Computed values

Crystal & Space group & Case & Theory & Remark & Result \\
\hline
amorphous InGaZnO4 & - & Ga atom (bonded to 4 O; 2.69 Å from the defect) at interstitial H (charge +1; as a hydroxyl; nearest metals In at 2.6 Å, Ga at 2.7 Å, Zn at 2.7 Å, Zn at 2.8 Å and Ga at 3.0 Å) & LAK on r²SCAN geometries & such values missed their lab check; a learned potential made the glass & quadrupole coupling C_Q of ⁷¹Ga 8.7 MHz \\
auricupride (Cu$_3$Au) & - & - & RPBE + Boltzmann transport with electron-phonon scattering & the same calculation in r2SCAN missed its lab check & phonon-limited resistivity at 295 K 3.32 μΩ cm; electron mean free path at 295 K, as ρλ over the phonon-limited resistivity 28.1 nm \\
brookite TiO2 with 2 In for Ti and 1 O vacancy in 8 formula units & - & lowest arrangement found, stress-free, space group P-1 & HSE06 on r²SCAN+rVV10 geometries & not checked against measurements; the brookite cell's phonons weren't tested & calculated band gap 4.7 eV \\
short-circuited W(110)/Pca2_1-Hf$_{0.5}$Zr$_{0.5}$O$_2$(001)/W(110) heterostructure & - & 8 cation planes thick, ordered alloy, bcc W strained to fit the film, abrupt single-domain model, polarization counted from cubic fluorite, with Nb in place of all the outermost cations and 1/2 O added for each outermost cation at its top interface, polarized toward the top interface, planes counted from the interface that the polarization points away from & r²SCAN+rVV10 & not checked against measurements & mean cation Bader charge in cation plane 1 2.44 e; mean cation Bader charge in cation plane 2 2.67 e; mean cation Bader charge in cation plane 3 2.67 e; mean cation Bader charge in cation plane 4 2.67 e; mean cation Bader charge in cation plane 5 2.67 e; mean cation Bader charge in cation plane 6 2.67 e \\
amorphous Si3N4 with 4.3 NH2 and 4.3 NH per nm² & - & reaction [C5H7O2]* + Hf(OtBu)4 → OtBu* + [C5H7O2]Hf(OtBu)3 (Hf(OtBu)4 = tetrakis(tert-butoxo)hafnium) at a full inhibitor layer of acetylacetone (enol) (bound by Hacac + NH2* → C5H7O2* + NH3; 3.4 per nm²), 1.16 nm² cell, gas at 10 Pa & transition-state theory on ωB97M-V//r²SCAN+rVV10 & not checked against measurements; crowded by its periodic images; from a constrained structure, not a true saddle; its edge-sharing tetrahedra may be unusually reactive; one patch of a glass that a learned potential made; the slab has a lower form; with estimated vibrations & Arrhenius activation energy of the reaction from the adsorbed state (250 °C) 6.92 eV; log10 of the rate constant of the reaction from the adsorbed state in s⁻¹ (250 °C) -56.6 \\
an extra Na atom in silicon-rich hydrogenated amorphous silicon nitride (SiN:H) with 13% H & - & charge +1, Fermi level at mid-gap, mean over cells' lowest sites & DFT-r2SCAN & not checked against measurements; the glass is a bond-switching model & solution energy (against bulk Na) -0.80 eV; solution energy (against a free Na atom) -1.87 eV \\
oxygen vacancy (V_O) in the vicinity of the Al$_2$O$_3$/Al$_{0.25}$Ga$_{0.75}$N(0001) interface & - & Al$_{0.25}$Ga$_{0.75}$N(0001)/a-Al$_2$O$_3$, Ga face, interface 1, 3.6 Å into a-Al$_2$O$_3$, site coordinated by 3 Al & HISS & one site in one model; shallow levels aren't counted; includes a wider rearrangement of the stack; a lower structure may be missing & stable charge with the Fermi level at the VBM of Al0.25Ga0.75N 2 e; stable charge with the Fermi level at the CBM of Al0.25Ga0.75N 0.00 e \\
CH$_3$CH(CH$_3$)CH(CH$_3$)CH$_3$(ads) on Ru(10$\bar{1}$5) & - & - & detailed balance with unit sticking on optB88-vdW//rev-vdW-DF2 & the same calculation in rev-vdW-DF2 missed its lab check on binding energies & log10 of the desorption rate constant in s⁻¹ (200 °C) 6.6; log10 of the desorption rate constant in s⁻¹ (300 °C) 8.3; log10 of the desorption rate constant in s⁻¹ (400 °C) 9.5 \\
bare CoSi2(111), ending in a Si-Co-Si trilayer & - & surface Co atom (bonded to 7 Si, and to Si of the adsorbate; 0.4 Å below the adsorbate-free surface's top heavy atom) beside reacted SiCl4 (split into Cl2Si (on Co) and 2 × Cl (on Co and Si)), coverage 0.91 per nm² & PBEsol ΔSCF on r²SCAN+rVV10 geometries & its lab check passed, but had no case like this; other products may be lower & core-level Co 2p3/2 binding-energy shift (relative to the substrate's own line) 0.38 eV \\
OSG (SiCOH) with one methyl group per three Si atoms (modeled as Si$_{30}$C$_{10}$O$_{55}$H$_{30}$) & - & reaction Si-CH3 + HCl → Si-Cl + CH4 of one molecule with one Si-CH3 bond, mean from a sample of 3 typical bonds & r²SCAN+rVV10 & barely checked against measurements; the glass is a bond-switching model; probably about 0.2 eV too low, to judge by coupled cluster on molecules & transition-state energy (relative to the free gas and the empty glass) 1.71 eV; activation barrier (from the molecule's lowest state beside the bond) 1.96 eV \\
reaction Pt(cyclo[CH2CH2CHCHCH2CHCHCH])(CH3)2* → Pt(CH3)2* + cyclo[CH2CH2CHCHCH2CHCHCH]* on Si-terminated PtSi(011) (axes b < a < c) & - & - & RPBE//rev-vdW-DF2 & this method puts whole depositions too far uphill; a pose with a barely broken bond is lower; the surface itself rearranges & reaction energy (each species adsorbed separately) -0.89 eV \\
the gas-phase dissociative ionization e⁻ + MnO3Cl → MnO2Cl⁺ + O + 2 e⁻ & - & - & CCSD(T)//ωB97X-D3(BJ) & not checked against measurements; some of this molecule's thresholds have a large triples correction & thermochemical threshold energy at 0 K 15.06 eV \\
amorphous SiO$_2$ with 4.1 OH per 100 Å² of surface & - & reaction O-H* + HfCp2Cl2 → O-Hf(C5H5)2Cl* + HCl (HfCp2Cl2 = dichlorobis(cyclopentadienyl)hafnium), surface cell area 1.45 nm², p = 10 Pa & transition-state theory on HSE06-D3(BJ)//r²SCAN+rVV10 & r2SCAN+rVV10 missed its lab check on sticking probabilities; a lower path may exist; one patch of a glass that a learned potential made; the adsorbed and transition states count from slightly different forms of the surface; the slab has a lower form & log10 of the net rate per site in s⁻¹, ignoring competing reactions (150 °C) -0.2; log10 of the net rate per site in s⁻¹, ignoring competing reactions (250 °C) 1.2; log10 of the net rate per site in s⁻¹, ignoring competing reactions (350 °C) 0.5; log10 of the net rate per site in s⁻¹, ignoring competing reactions (450 °C) 0.0 \\
LiNbO3-type lithium metatantalate & - & $\mathrm{La_{Li}}$ defect & DFT-r2SCAN & - & unpaired electrons (charge +2) 0.0; unpaired electrons (charge +1) 1 \\
gaseous AlH2(NEtMe2)⁺ & - & singlet, cation of: (ethyldimethylamine)dihydridoaluminium & ωB97X-D3(BJ) & - & Al-H distance (center to ligand) 1.561 Å; Al-N distance 1.950 Å; H-Al-H angle 137 degrees; smallest H-Al-N angle 110 degrees; largest H-Al-N angle 113 degrees \\
Si2N2O & Cmc21 & F on O's site next to a vacancy of Si, charge -3, C1 symmetry, atom: the defect's F, with 1 Si as neighbours & HSE06 at r²SCAN's lattice & - & single-atom (Einstein) wavenumber (stiffest axis, with all other atoms held) 738 cm-1 \\
amorphous Al$_2$O$_3$ with 7.2 OH per 100 Å² of surface & - & reaction O-[C4H12NSi]* + WF6 → O-WF5* + [C4H12NSi]F at a full inhibitor layer of bis(dimethylamino)dimethylsilane (bound by SiMe2(NMe2)2 + H* → SiC4H12N* + C2H7N; 1.8 per nm²), less one molecule per cell,, lateral cell area: 1.11 nm² & r²SCAN+rVV10 & an unconfirmed saddle; one patch of a glass that a learned potential made; other bonds change too; the slab has a lower form & reacting Si-F distance at the transition state 1.83 Å; reacting W-O distance at the transition state 1.88 Å; reacting Si-O distance at the transition state 1.79 Å; reacting W-F distance at the transition state 2.17 Å \\
β-Ga2O3 & C2/m & interstitial C, charge 0, on the O site with 3 Ga at 1.84 to 1.94 Å, atom: C with 1 O at 1.26 Å and 2 Ga at 1.94 to 1.97 Å, part of the defect & DFT-r2SCAN & - & Bader charge of C (ground state) 0.23 e \\
polar o-HfO$_2$ with 3.12% of the cations replaced by Si & - & fully relaxed, one Hf$_{31}$SiO$_{64}$ SQS, lowest unconstrained polarization switching pathway found for 32 f.u. & DFT-PBEsol & not checked against measurements & switching barrier 34.4 meV per formula unit \\
SiH2(NEt2)2 adsorbed on Si(100)-(2×1), with one Cl on each dimer atom & - & intact molecule, surface coverage 0.42 nm^-2 & rev-vdW-DF2//r²SCAN+rVV10 & not checked against measurements & adsorption energy (negative if bound) -0.47 eV \\
Σ83 (735)[11-2] symmetric tilt grain boundary in rock-salt TiC & - & - & DFT-r2SCAN & not checked against measurements & grain boundary energy 2.83 J/m²; excess volume per area 0.24 Å \\
otherwise hydrogen-covered (000$\bar{1}$) face of 4H-SiC with bilayer steps & - & reaction C2H4(g) → C2H4* (addition to dangling bonds; one C atom bonds to each site) at an atom of a step's edge and a top atom bonded to it (bare Si and bare C), 2.62 nm² slab cell & RPBE//r²SCAN+rVV10 & not checked against measurements & adsorption energy before reaction (negative if bound) 0.18 eV; reaction energy (from the separated reactants to the product) -1.58 eV \\
a 5-layer stack of InSe in AbbA BccB AbbA BccB AbbA stacking & - & sites lettered from the bottom, anions in capitals & r²SCAN+rVV10 & not checked against measurements & mean electrostatic potential at layer 5's atoms minus layer 4's (from the bottom) -12.1 mV; electron transfer upward from layer 4 to layer 5 -0.22 ×10¹² cm⁻² \\
gaseous IrCp(PMe3) & - & name: (cyclopentadienyl)(trimethylphosphine)iridium & B2GP-PLYP-D3(BJ)//ωB97X-D3(BJ) & not checked against measurements & vertical ionization energy 5.97 eV; adiabatic ionization energy 5.72 eV; vertical electron affinity 0.64 eV; adiabatic electron affinity 0.95 eV; anion vertical detachment energy 1.17 eV \\